Computed values

NiAl (CsCl prototype), Σ5 (310)[001] symmetric tilt GB, Mo on Ni site (Γ = 1/0.78 atoms/nm²) was studied in RPBE (remark: not checked against measurements), where its minimum segregation energy over all sites, relative to a substitutional site in bulk NiAl (negative if bound) equals -1.02 eV.